Calculated properties

1. pair of neighbouring N_Te substitutional defects in the same plane of a free-standing 2H-MoTe2 monolayer: rev-vdW-DF2 (remark: not checked against measurements) E_f(q = 0), N2 gas and solid Te references 1.14 eV
2. CH on Se's site in free-standing monolayer PdSe2 (pentagonal): rev-vdW-DF2 (remark: a lower bound, as the guest's own compounds aren't counted; not checked against measurements) ΔHf of the neutral defect, Se-rich, C referenced to graphite and H to H2 gas 2.78 eV, ΔHf of the neutral defect, Pd-rich, C referenced to graphite and H to H2 gas 2.59 eV
3. Hf on Mo's site beside O on S's site in free-standing monolayer 2H-MoS2: HSE (remark: a lower bound, as the guest's own compounds aren't counted; not checked against measurements) formation energy in the neutral charge state (Mo-rich limit, μ_Hf from hcp Hf, μ_O from O2 gas) -3.12 eV, formation energy in the neutral charge state (S-rich limit, μ_Hf from hcp Hf, μ_O from O2 gas) -4.58 eV